First-principles data

Task: estimate the LDA result for Ca2Ir2RuAu (C2/m) (remark: doubtful: it includes the strain energy of another functional's geometry).
Answer: E_mix (ref. CaIrAu and CaIrRu, both Imma) -6.155 meV atom⁻¹